Simulation summary

formula, symmetry, case, method, remark, formation energy E_f [eV]
orthorhombic CsBC₇, Amm2, "neutral V_B defect, 36-atom cell, from the pure elements", PBEsol, -, 6.82
monoclinic Y₂Sc₃N₅, C2/m, "neutral V_N defect (next to 2 Sc and 4 Y), 30-atom cell, from the pure elements", r2SCAN, -, 3.88
In2GaAlO6, Cm, "neutral Al-on-In antisite (7-fold site), 30-atom cell, from the pure elements", MACE-MPA-0 (machine-learned potential), -, -3.44
MoSiC2, P-4m2, "neutral Si vacancy, 32-atom cell, from the pure elements", PBEsol, -, 2.19
cubic ScLiSn, F4̄3m, "neutral Sn_Sc defect, 24-atom cell, from the pure elements", PET-MAD-S 1.6 (machine-learned potential), -, 1.65
rhombohedral TiSn₃S₈, R3̄m, "neutral Snᵢ defect, 24-atom cell, from the pure elements", PBEsol, -, -0.84
orthorhombic Cd₃ZnS₂Te₂, Cmm2, "neutral Cd_Te defect, 32-atom cell, from the pure elements", r²SCAN+D3(BJ)-ATM+SOC, doubtful: it includes the strain energy of another functional's geometry, 2.25
orthorhombic ordered In₀.₂Ga₀.₈P, Imm2, "neutral V_Ga defect (site 1 of 2), 30-atom cell, from the pure elements", PBE, -, 4.22
Ti5Nb2N7, C2/m, "neutral N vacancy (site 1 of 4), 42-atom cell, from the pure elements", r2SCAN, doubtful: it includes the strain energy of another functional's geometry, 2.51
trigonal SnSi₂CGe₂, P3m1, "neutral Sn_Ge defect (next to 4 Si), 24-atom cell, from the pure elements", SevenNet-0 (machine-learned potential), -, 0.66
wurtzite InN, P63mc, "neutral O interstitial, 36-atom cell, N-rich", PBEsol, -, 0.80
hexagonal ordered W₀.₄Mo₀.₆N, P6̄m2, "neutral V_Mo defect (site 1 of 2), 40-atom cell, from the pure elements", SevenNet-l3i5 (machine-learned potential), -, 0.25
monoclinic ordered Sn₀.₂Si₀.₃Ge₀.₅, Cm, "neutral V_Sn defect (site 1 of 2), 30-atom cell, from the pure elements", r2SCAN, doubtful: it includes the strain energy of another functional's geometry, 1.35
trigonal MgCdZnO₃, P3m1, "neutral V_O defect (next to 3 Mg and 1 Zn), 36-atom cell, from the pure elements", r2SCAN, -, 5.59
Ta3NbN4, Cmm2, "neutral Nb vacancy, 32-atom cell, from the pure elements", r2SCAN, -, 3.86
ScCuS2, P3m1, "neutral Cu vacancy, 36-atom cell, from the pure elements", PBEsol, doubtful: it includes the strain energy of another functional's geometry, 0.56
orthorhombic Ga₆P₅As, Pmm2, "neutral V_P defect (site 1 of 3), 24-atom cell, from the pure elements", SevenNet-l3i5 (machine-learned potential), -, 2.64
CdZnSeTe, R3m, "neutral Cd-on-Te antisite, 28-atom cell, from the pure elements", PBEsol, -, 3.58
rhombohedral ordered PbSe₀.₅Te₀.₅, R3̄m, "neutral V_Se defect, 28-atom cell, from the pure elements", PBEsol, doubtful, 2.00
hexagonal Au₃Ag₅, P6̄m2, "neutral V_Ag defect (site 1 of 3), 24-atom cell, Ag-rich", PBEsol, doubtful: it includes the strain energy of another functional's geometry, 1.44
ilmenite-type lithium metaniobate, R3̄, "neutral V_Nb defect, 40-atom cell, from the pure elements", PET-OMat-S (machine-learned potential), -, 15.18
LiNbO3-type lithium metatantalate, -, "neutral V_O defect, 40-atom cell, from the pure elements", MACE-MPA-0+D3(BJ) (machine-learned potential), -, 6.58
tetragonal NaLiAsPN₄, I4̄, "neutral Oᵢ defect, 32-atom cell, from the pure elements", PBE, doubtful: it includes the strain energy of another functional's geometry, 1.09
trigonal Ga₄TeSe₂S, P3m1, "neutral V_Ga defect (site 3 of 4), 32-atom cell, from the pure elements", PBE+D3(BJ), -, 1.24
trigonal PtPBr, P3m1, "neutral Pt_Br defect, 27-atom cell, from the pure elements", PBE+rVV10L, doubtful: it includes the strain energy of another functional's geometry, 1.98
monoclinic MgSnO₂, Pm, "neutral Snᵢ defect, 24-atom cell, from the pure elements", r²SCAN+rVV10, doubtful: it includes the strain energy of another functional's geometry, 1.64
tetragonal BaAg₂Se₂, I4/mmm, "neutral Hᵢ defect, 25-atom cell, from the pure elements", PET-OMAD-S (machine-learned potential), -, 1.21
tetragonal ordered Ga₀.₅Al₀.₅P, P4̄m2, "neutral Hᵢ defect, 32-atom cell, from the pure elements", PBE, doubtful: it includes the strain energy of another functional's geometry, 2.00
orthorhombic ordered Ge₀.₃₇₅Si₀.₆₂₅, Pmm2, "neutral V_Si defect (site 5 of 5), 32-atom cell, Ge-rich", PBEsol, -, 3.27
chalcopyrite-type zinc germanium diphosphide, -, "neutral V_Zn defect, 32-atom cell, from the pure elements", PBEsol, doubtful, 2.89
monoclinic In₃Al₂P₄As, Cm, "neutral V_In defect (next to 1 As and 3 P), 30-atom cell, from the pure elements", revPBE+D3, doubtful: it includes the strain energy of another functional's geometry, 2.88
trigonal Sn₂SiGe₃, P3m1, "neutral V_Si defect (next to 4 Sn), 36-atom cell, from the pure elements", r2SCAN, doubtful: it includes the strain energy of another functional's geometry, 1.44